crystal & symmetry & system & method & remark & result \\
\hline
Ag$_{2}$CdSiS$_{4}$ & No. 31 & As-on-S substitution (AsS) (site 1 of 3), sublattice concentration 1/16 & PBEsol & doubtful: the moment doesn't fit the electron count, so bands are partly filled on this k-mesh & net spin magnetisation per cell 0.864 Bohr magnetons; highest spin moment of any atom 0.202 Bohr magnetons \\
MgZn$_{5}$S$_{5}$Te & No. 156 & neutral Zn vacancy (VZn) (site 2 of 5), 48-atom simulation cell & LDA & doubtful & net spin magnetisation per cell 0.222 Bohr magnetons; highest spin moment of any atom 0.123 Bohr magnetons \\
Cs2InF5 & P4/mmm & neutral F vacancy (5-fold site), 32-atom cell & r2SCAN+rVV10 & - & net spin magnetisation per cell 1 Bohr magnetons; highest spin moment of any atom 0.136 Bohr magnetons \\
quartz-type GeO$_{2}$ & - & Bi-on-Ge substitution (BiGe), sublattice concentration 1/9 & optB88-vdW & - & net spin magnetisation per cell 1 Bohr magnetons; highest spin moment of any atom 0.209 Bohr magnetons \\
NaGeSbO$_{5}$ & No. 15 & N-on-O substitution (NO) (site 2 of 3), sublattice concentration 1/20 & r²SCAN & - & net spin magnetisation per cell 1 Bohr magnetons; highest spin moment of any atom 0.682 Bohr magnetons \\
CrPS$_{3}$Te & - & Mn-on-Cr substitution (MnCr) in a sheet, sublattice concentration 1/6 & PBEsol & - & net spin magnetisation per cell 17 Bohr magnetons; highest spin moment of any atom 2.654 Bohr magnetons \\
Ca$_{6}$S$_{5}$ & No. 12 & N-on-S substitution (NS) (site 3 of 3), sublattice concentration 1/15 & LDA & - & net spin magnetisation per cell 1 Bohr magnetons; highest spin moment of any atom 0.070 Bohr magnetons \\
ScAl$_{2}$N$_{3}$ & No. 119 & Sn-on-Al substitution (SnAl), sublattice concentration 1/10 & PBEsol & doubtful & net spin magnetisation per cell 0.220 Bohr magnetons; highest spin moment of any atom 0.011 Bohr magnetons \\
Mn$_{4}$SnO$_{8}$ & No. 12 & P-on-O substitution (PO) (site 2 of 3), sublattice concentration 1/16 & LDA & not the ground state; doubtful & net spin magnetisation per cell 33 Bohr magnetons; highest spin moment of any atom 4.813 Bohr magnetons \\
KFeSSe & No. 3 & neutral Fe vacancy (VFe) (site 1 of 2), 32-atom simulation cell & r²SCAN & - & net spin magnetisation per cell 2 Bohr magnetons; highest spin moment of any atom 3.357 Bohr magnetons \\
NiZrGeAs & No. 129 & Pt-on-Ni substitution (PtNi), sublattice concentration 1/8 & r2SCAN+rVV10 & doubtful & net spin magnetisation per cell 3.146 Bohr magnetons \\
Rb$_{2}$CdNiF$_{6}$ & No. 225 & Cu-on-Ni substitution (CuNi), sublattice concentration 1/4 & r2SCAN+rVV10 & not the ground state & net spin magnetisation per cell 7 Bohr magnetons; highest spin moment of any atom 1.751 Bohr magnetons \\
ilmenite-type MgTiO$_{3}$ & - & Au-on-Mg substitution (AuMg), sublattice concentration 1/8 & TASK & - & net spin magnetisation per cell 1 Bohr magnetons; highest spin moment of any atom 0.526 Bohr magnetons \\
BaLa2S4 & I-42d & Sb substituting for S, 1 in 16 & r²SCAN & - & net spin magnetisation per cell 1 Bohr magnetons; highest spin moment of any atom 0.352 Bohr magnetons \\
alpha-FeSO4 & Cmcm & neutral Fe-on-S antisite, 36-atom cell & r²SCAN & - & net spin magnetisation per cell 32 Bohr magnetons; highest spin moment of any atom 3.860 Bohr magnetons \\
NaFeO$_{2}$ & No. 7 & Cl-on-O substitution (ClO) (site 2 of 2), sublattice concentration 1/16 & LDA & doubtful: the moment doesn't fit the electron count, so bands are partly filled on this k-mesh & net spin magnetisation per cell 0.854 Bohr magnetons; highest spin moment of any atom 3.534 Bohr magnetons \\
Mg4AlNbO8 & F-43m & neutral Nb vacancy, 56-atom cell & rev-vdW-DF2 & - & net spin magnetisation per cell 5.001 Bohr magnetons; highest spin moment of any atom 0.667 Bohr magnetons \\
SrO$_{2}$ & No. 63 & Rb-on-Sr substitution (RbSr), sublattice concentration 1/12 & PBEsol & doubtful: the moment doesn't fit the electron count, so bands are partly filled on this k-mesh & net spin magnetisation per cell 0.777 Bohr magnetons; highest spin moment of any atom 0.102 Bohr magnetons \\
zinc-blende GaN & F-43m & Rh substituting for Ga, 1 in 16 & LDA & - & net spin magnetisation per cell 2.001 Bohr magnetons; highest spin moment of any atom 1.020 Bohr magnetons \\
SnSi2N4 & Pm & Ga substituting for Si (site 3 of 4), 1 in 8 & r²SCAN & - & net spin magnetisation per cell 1 Bohr magnetons; highest spin moment of any atom 0.114 Bohr magnetons \\
Pt3SnSeS7 & Cm & Au substituting for Pt (site 3 of 3), 8.33% Au & r2SCAN+D3(BJ) & - & net spin magnetisation per cell 1 Bohr magnetons; highest spin moment of any atom 0.223 Bohr magnetons \\
tusionite (MnB$_{2}$SnO$_{6}$) & - & Ni-on-B substitution (NiB), sublattice concentration 1/8 & PBEsol & - & net spin magnetisation per cell 21 Bohr magnetons; highest spin moment of any atom 4.304 Bohr magnetons \\
beta-Lu$_{2}$Si$_{2}$O$_{7}$ & - & Hf-on-Lu substitution (HfLu), sublattice concentration 1/6 & BLYP & - & net spin magnetisation per cell 0.941 Bohr magnetons \\
cinnabar CdTe & No. 152 & W-on-Cd substitution (WCd), sublattice concentration 1/12 & PBEsol & doubtful: the moment doesn't fit the electron count, so bands are partly filled on this k-mesh & net spin magnetisation per cell 2.111 Bohr magnetons; highest spin moment of any atom 1.383 Bohr magnetons \\